Calculated properties

PBEsol predicts that a-Ir80Si20 (melted and then quenched) (remark: a learned potential made the glass) has a density d of 18.6 g/cm^3.

rev-vdW-DF2 predicts that the surface reaction TiCl2* → TiCl* + Cl* on the Al-terminated γ-TiAl(110) surface (remark: this method puts whole depositions too far uphill) has a reaction energy with each species adsorbed separately of 0.80 eV.

RPBE ΔSCF on r²SCAN+rVV10 geometries gives a C atom (in C4H4S; bonded to H and C, and to 3 Mo of the surface) of reacted thiophene (rearranged) on bare Mo(110) slab (coverage 0.89 × 10¹⁴ cm⁻²) (remark: not checked against measurements; other products may be lower) a core-level C 1s binding-energy shift (relative to C bonded to H, C and S in gaseous thiophene, after adding the adsorbate-free surface's work function) of -2.32 eV.

PBEsol predicts that P randomly substituted for Co in hexagonal Co (#194) (defect-to-lattice-site ratio 12.0:100, initial spin moments aligned parallel) has a DOS at EF of 0.93 states/(eV atom).

RPBE//rev-vdW-DF2 gives the reaction SiH* → H* + Si* on Si/Ti-terminated C54-TiSi2(131) (axes a < b < c) (remark: not checked against measurements) a reaction energy with each species adsorbed separately of -0.04 eV.

transition-state theory on rev-vdW-DF2//r²SCAN+rVV10 predicts that the reaction Si(nBu)(OH)3 → C4H11O3Si* + H* (by O-H scission; Si(nBu)(OH)3 = butyltrihydroxysilane) on Ru(0001) (clean surface) (cell footprint 1.01 nm², gas pressure set to 10 Pa) (remark: this method missed its lab check on sticking probabilities; with estimated vibrations) has an Arrhenius Ea of the reaction from the adsorbed state at 250 °C of 0.25 eV, a log10 of the forward rate constant from the adsorbed state (s⁻¹) at 250 °C of 10.4, a log10 of the rate constant of the reverse reaction in s⁻¹ at 250 °C of 3.6 and a log10 of the reactive sticking coefficient at 250 °C of 0.0.

scalar-relativistic r²SCAN predicts that a pair of neutral Sc and Mn atoms in vacuum (lowest-energy electronic solution found, interaction potential in units of the bare nucleus–nucleus Coulomb energy) (remark: not checked against measurements) has a screening function at an interatomic distance of 0.2 Å of 0.262, a screening function at an interatomic distance of 0.25 Å of 0.203, a screening function at an interatomic distance of 0.3 Å of 0.157, a screening function at an interatomic distance of 0.35 Å of 0.122, a screening function at an interatomic distance of 0.4 Å of 0.0975 and a screening function at an interatomic distance of 0.45 Å of 0.0795.

CCSD(T)//ωB97X-D3(BJ) gives the gas-phase dissociation AuS → Au + S (remark: not checked against measurements; includes a large, rough spin-orbit shift) a BDE(0 K) of 2.66 eV.

ωB97M(2)//PBE0-D3(BJ) gives the gas-phase reaction YCl3(PMe3) → YCl3 + PMe3 (remark: not checked against measurements) a DH_298 (bond dissociation enthalpy) of 140.2 kJ/mol.

r²SCAN with semicore states predicts that a Zn atom (bonded to 4 O at 1.89 to 2.04 Å) in amorphous In-Zn mixed oxide with a molar In-to-Zn ratio of 1:5 (undefected host, quenched structure no. 2) (remark: such values missed their lab check; a learned potential made the glass) has a zinc-67 quadrupolar coupling C_Q of -20.8 MHz.

r²SCAN+rVV10//rev-vdW-DF2 gives the reaction Al(N(CH3)2)2(CH3)* → Al(N(CH3)2)2* + CH3* on Al-terminated Al3Ti(110) (remark: this method puts whole depositions too far uphill) a reaction energy with each species adsorbed separately of 0.41 eV.

HSE06 on r²SCAN geometries gives an O atom (bonded to 2 In and 1 Ga at 1.98 to 2.14 Å) in amorphous In-Ga mixed oxide with a molar In-to-Ga ratio of 2:1 (undefected host, quenched structure no. 2) (remark: such values missed their lab check; a learned potential made the glass) a ¹⁷O NMR quadrupolar coupling parameter C_Q of 4.43 MHz.

binary-encounter-Bethe (BEB) theory on Hartree-Fock orbitals with an ωB97M-V threshold gives gaseous SiI(OMe)3 (name: iodotrimethoxysilane) (remark: not checked against measurements) a total electron-impact ionization cross section at 10 eV of 0.223 Å², a total electron-impact ionization cross section at 12 eV of 1.17 Å², a total electron-impact ionization cross section at 15 eV of 3.15 Å², a total electron-impact ionization cross section at 20 eV of 7.03 Å², a total electron-impact ionization cross section at 30 eV of 13.2 Å² and a total electron-impact ionization cross section at 50 eV of 18.4 Å².

LAK on r²SCAN geometries predicts that an O atom (bonded to 4 In; 3.84 Å from the defect) at interstitial H (charge +1; as a hydroxyl; nearest metals In at 2.6 Å, In at 2.7 Å, In at 2.7 Å, Ga at 2.9 Å and In at 3.0 Å) in amorphous indium gallium zinc oxide with an atomic ratio of In:Ga:Zn = 10:1:1 (remark: such values missed their lab check; a learned potential made the glass) has a ¹⁷O NMR quadrupolar coupling parameter C_Q of 2.10 MHz.

CCSD(T)//PBE0-D3(BJ) predicts that the gas-phase reaction Pt(MeCp)(CH3)3 → Pt(CH3)2 + cyclo[C(CH3)CHCH(CH3)CHCH] (remark: not checked against measurements) has a ΔrH(298 K) of 148.5 kJ/mol.

optB88-vdW//PBE0-D3(BJ) gives the gas-phase reaction AlH(CH3)2 → Al(CH3) + CH4 (remark: not checked against measurements) a ΔrH(298 K) of 97.3 kJ/mol.

ωB97M-V//ωB97X-D3(BJ) gives gaseous B(AsH3) (name: (arsine)boron) a B 2p weight in the hole orbital created by vertical ionization of 81 %, a H 1s weight in the hole orbital created by vertical ionization of 8 %, a fraction of the vertically ionized orbital outside the occupied free-atom shells of 8 % and a r_rms of the orbital vacated on vertical ionisation of 1.6 Å.

harmonic transition-state theory on rev-vdW-DF2 gives the elementary step ScCl2* → ScCl* + Cl* at the Al/Sc-terminated (111) surface of Al3Sc (remark: this method missed its lab check on barriers) a log10 of the rate constant of the forward reaction in s⁻¹ at 200 °C of 3.5, a log10 of the rate constant of the forward reaction in s⁻¹ at 300 °C of 5.1, a log10 of the rate constant of the forward reaction in s⁻¹ at 400 °C of 6.2 and a 300 °C reverse rate constant per site at unit coverages, log10(k/s⁻¹) of 12.4.

optB88-vdW on rev-vdW-DF2 geometries predicts that an ordered monolayer of the thiol C4H10S (R-SH → RS* + ½ H2, R = butyl) on adsorbate-free Cu(100) surface (2-molecule cell, 5.26 molecules/nm²) (remark: not checked against measurements; without the metal adatoms that real thiolates bind) has an average reaction energy per adsorbate (uncoated surface and gas as reference, negative = favourable) of -1.74 eV.

r2SCAN predicts that a Zn atom (bonded to 4 O; 3.31 Å from the defect) at interstitial H (charge -1; as a hydroxyl; nearest metals Zn at 2.5 Å, Zn at 2.5 Å, Zn at 2.6 Å, Ga at 2.7 Å and In at 2.8 Å) in amorphous In-Ga-Zn oxide (In:Ga:Zn = 1:1:2) (remark: such values missed their lab check; a learned potential made the glass; metals trap two of the electrons, and in HSE06 such forms are almost never as stable as charge +1; includes a lasting rearrangement of the glass) has a zinc-67 quadrupolar coupling C_Q of 22.1 MHz and an electric field gradient asymmetry parameter of 0.78.

ωB97M-V//ωB97X-D3(BJ) predicts that gaseous CoH(chd) (name: (1,3-cyclohexadiene)hydridocobalt) (remark: spin-contaminated) has an energy of the optimised, rearranged cation relative to the vertically ionised molecule of -0.96 eV.

r²SCAN+rVV10 gives zirconium-doped wurtzite GaN (18.8% of the cation sites) with 6.25% compensating cation vacancies (no applied stress, one SQS realization with cell contents Ga36Zr9N48) a cell volume normalised by the number of cation sites of 23.99 Å³, an axial ratio c/a of 1.582 and a mean wurtzite internal parameter u of 0.3946.

RPBE//rev-vdW-DF2 predicts that CH3NCH(ads) → CH3N(ads) + CH(ads) on W(110) has a transition-state energy relative to the adsorbed reactant of 0.57 eV.

r²SCAN+rVV10 gives the etch step (*O)2SiF2 + HCl(g) → (*O)SiClF2 + *OH (HCl breaking the Si-O back bond; once the site has reacted with 1 HF) on amorphous SiO2 with 1.4 free OH per nm² (at the Si that starts bonded to F at 1.58, F at 1.58, O at 1.59 and O at 1.60 Å, whose 1.60 Å bond breaks, 1.45 nm² cell) (remark: one patch of a glass that a learned potential made; one site of one small amorphous model; the surface is metastable, as it has a lower form; charges from the smooth valence density) a net Bader charge on the O atom involved in the reaction at the transition state of -1.56 e, a net Bader charge on the Si atom involved in the reaction at the transition state of 3.23 e, a net Bader charge on the Cl atom involved in the reaction at the transition state of -0.64 e and a net Bader charge on the H atom involved in the reaction at the transition state of 0.61 e.

r²SCAN on HSE06 geometries predicts that a H interstitial (H_i) in ferroelectric orthorhombic HfO2 (charge 0, spin 1/2, about C1 symmetry, nucleus: O with 1 H at 1.05 Å and 3 Hf at 2.12 to 2.32 Å, 1.05 Å from the atom with the most spin) (remark: this charge is never the stable one; the electron may be partly the host's own; in a test radical the isotropic part was over 25% off the all-electron value) has an isotropic part of the ¹⁷O hyperfine tensor of -116 MHz and a ¹⁷O dipolar hyperfine coupling T (A∥ = a_iso + 2T) of -16.9 MHz.

harmonic transition-state theory on rev-vdW-DF2 predicts that dissociation of adsorbed cyclo[CCCH2CH2CCHCH2CH2] into cyclo[CCCH2CH2CCCH2CH2]* and H* on Ir(211) (remark: this method missed its lab check on barriers; a much lower path may exist) has a log10 of the rate constant of the forward reaction in s⁻¹ at 200 °C of 0.5, a log10 of the rate constant of the forward reaction in s⁻¹ at 300 °C of 2.9, a log10 of the rate constant of the forward reaction in s⁻¹ at 400 °C of 4.5 and a 300 °C reverse rate constant per site at unit coverages, log10(k/s⁻¹) of 2.0.

r²SCAN+rVV10 gives SiH2Cl2 on amorphous Si2N2O with NH2, OH and NH surface densities of 1.7, 3.4 and 3.4 nm⁻² (molecular adsorption, coverage 0.85 nm⁻²) (remark: not checked against measurements; one small patch, and a learned potential made the glass; the surface is metastable, as it has a lower form) an adsorption energy E_ads (negative = exothermic) of -0.50 eV.

ωB97M-V//ωB97X-D3(BJ) predicts that the gas-phase dissociative ionization e⁻ + Sn(NMe2) → Sn⁺ + NMe2 + 2 e⁻ (remark: not checked against measurements) has a thermodynamic threshold (T = 0 K) of 9.51 eV.

r2SCAN predicts that Nd-substituted GaN in the rocksalt structure (Nd cation-site fraction 4.17%) (no applied stress, one SQS realization with cell contents Ga46Nd2N48) (remark: not checked against measurements) has a unit-cell edge length a of 4.277 Å.

r²SCAN+rVV10 with PBEsol's Born charges and ε∞ predicts that perovskite SrHfO3 with 1 Sc for Hf and 1 F for O in 8 formula units (lowest arrangement found, stress-free, space group P1, pseudocubic axes a ≤ b ≤ c, single domain at 0 K and fixed strain) (remark: not checked against measurements) has a differential permittivity along b averaged over fields from −1 to +1 MV/cm of 26.3, an induced polarization along b at 1 MV/cm (stiffer sense) of 2.23 μC/cm², an energy stored per unit volume in a 1 MV/cm field along the stiffer of the ±b directions of 1.11 J/cm³, an induced polarization ΔP at E = 1 MV/cm in the more polarizable sense of b of 2.25 μC/cm² and a dielectric energy density at 1 MV/cm applied in the more easily polarised sense of the b axis of 1.12 J/cm³.

LAK on r²SCAN geometries predicts that GaAs (F-43m) at 6.25% Mg occupancy of the Ga site (1.4×10²¹ Mg atoms per cm³) (periodic dopants in charge state q = 0, undoped lattice parameters from r2SCAN, w/o SOC) (remark: the same calculation in HSE06 missed its lab check) has a calculated Δ(EC − EV) on doping for the host-like band edges of 0.070 eV.

unimolecular rate theory on ωB97M-V//PBE0-D3(BJ) predicts that gaseous WOCl4 (10 Pa in 100 Pa N2) (remark: this method missed its lab check on main-group rates) has a log10 of an upper bound on the total one-step unimolecular decomposition rate in s⁻¹ at 100 °C of -19.5, a log10 of an upper bound on the total one-step unimolecular decomposition rate in s⁻¹ at 200 °C of -11.9, a log10 of an upper bound on the total one-step unimolecular decomposition rate in s⁻¹ at 300 °C of -7.3, a log10 of an upper bound on the total one-step unimolecular decomposition rate in s⁻¹ at 400 °C of -4.2 and a temperature at which the upper bound on the total single-step unimolecular decomposition rate constant reaches 0.01 s⁻¹ of 500 °C.